A Ga atom (bonded to 4 O at 1.83 to 1.92 Å) in a-InGaZnO4 (cooling rate 270 K/ps) (defect-free, quenched sample 1) was studied in r2SCAN with semicore states (remark: such values missed their lab check; a learned potential made the glass), where its ⁷¹Ga NMR quadrupolar coupling parameter C_Q equals 11.9 MHz.